- Hf3Zr3NiSn2 (P-62m): r²SCAN unscreened plasma energy of free electrons 3.74 eV, least unscreened plasma energy over polarisations 1.99 eV, lowest plasmon 16.67 eV, sunlight absorbed by an opaque piece 47 %, daylight through a 10 nm film 28 %, width of hyperbolic range 0.00 eV
- Zr₂NiSi (No. 38): r²SCAN unscreened plasma energy of free electrons 3.48 eV, least unscreened plasma energy over polarisations 2.86 eV, lowest plasmon 16.87 eV, plasmonic quality −ε1/ε2 at 633 nm 0.16, sunlight absorbed by an opaque piece 44 %, daylight through a 10 nm film 29 %
- BaAg₄Au₈ (No. 139): r²SCAN unscreened plasma energy of free electrons 4.66 eV, least unscreened plasma energy over polarisations 4.54 eV, plasmonic quality −ε1/ε2 at 633 nm 1.1, sunlight absorbed by an opaque piece 30 %, daylight through a 10 nm film 38 %, width of hyperbolic range 0.00 eV
- Rh₂IrAu (No. 123): r²SCAN unscreened plasma energy of free electrons 6.71 eV, least unscreened plasma energy over polarisations 5.95 eV, plasmonic quality −ε1/ε2 at 633 nm 0.87, sunlight absorbed by an opaque piece 21 %, daylight through a 10 nm film 13 %, width of hyperbolic range 0.00 eV
- Ba₂PdAuAl₆ (No. 166): r²SCAN unscreened plasma energy of free electrons 3.13 eV, lowest plasmon 11.52 eV, sunlight absorbed by an opaque piece 44 %, daylight through a 10 nm film 20 %, width of hyperbolic range 0.00 eV, mean interband ε2 from 800 to 2500 nm 27
- Ca₃PtSn₃Bi₂ (No. 189): r2SCAN+rVV10 unscreened plasma energy of free electrons 3.95 eV, least unscreened plasma energy over polarisations 3.06 eV, lowest plasmon 13.03 eV, sunlight absorbed by an opaque piece 44 %, daylight through a 10 nm film 25 %, width of hyperbolic range 0.00 eV
- Ba₃Ag₂Ge₂ (No. 12): r²SCAN unscreened plasma energy of free electrons 2.37 eV, least unscreened plasma energy over polarisations 1.25 eV, lowest plasmon 9.49 eV, sunlight absorbed by an opaque piece 56 %, daylight through a 10 nm film 34 %, width of hyperbolic range 0.06 eV
- CaPdSn4 (P21/m): r²SCAN unscreened plasma energy of free electrons 4.54 eV, least unscreened plasma energy over polarisations 4.07 eV, lowest plasmon 13.31 eV, plasmonic quality −ε1/ε2 at 633 nm 0.70, sunlight absorbed by an opaque piece 28 %, daylight through a 10 nm film 19 %